Calculated properties

[DFT (r2SCAN)] wurtzite AlN [P63mc], N_i–N_i pair, Cs-symmetric defect, net charge +2: smallest bond length r(N–N) in the defect center = 1.274 angstrom, net spin magnetic moment = 0 μ_B
[r²SCAN+rVV10] bare (10-10) face of GaN, surface N atom (bonded to N of the adsorbate; 3.0 Å above the adsorbate-free surface's top heavy atom) beside reacted NF3 (split into N2 (with N from the slab, on Ga) and 3 × F (on Ga)), θ = 1.01 nm⁻² (remark: other products may be lower): bond distance r(N–N) to the adsorbate = 1.09 angstrom
[HSE06 at r²SCAN's lattice] corundum (Al2O3), N_O–N_O pair, C1 geometry, q = +1: N-N bond distance at the defect site = 1.419 angstrom
[RPBE at r²SCAN's lattice] rhombohedral LaAlO3 [R-3c], N_O–N_O pair, C1 geometry, q = +3: N-N bond distance at the defect site = 1.199 angstrom
[RPBE] hexagonal BN, Be_B–N_B pair, Cs-symmetric defect with net charge +1, using measured cell parameters: smallest bond length r(N–N) in the defect center = 1.303 angstrom, ⟨d(Be–N)⟩ over 2 N neighbors of the defect Be = 1.522 angstrom